First-principles data

We ran r2SCAN+rVV10//rev-vdW-DF2 on the reaction CHNH* → HCN* + H* on Ru(10-11) (remark: the same calculation in rev-vdW-DF2 missed its lab check) and found that its transition-state energy relative to the adsorbed reactant is 1.18 eV.

We ran RPBE//rev-vdW-DF2 on the reaction Mo(C6H6)2* → Mo(cyclo[CCHCHCHCHCH])(C6H6)* + H* on Mo(110) precovered with 11.4 O per nm² (slab cell with a surface area of 1.75 nm²) (remark: includes a transfer of charge that depends on the cell, and is probably overstated; the layer has a lower arrangement that the search missed; the barrier may be too high, as the path starts above the reactants' lowest state; the layer rearranges into a higher form than its reference, and a lower one may exist) and found that its transition-state energy relative to the adsorbed reactant is 2.17 eV.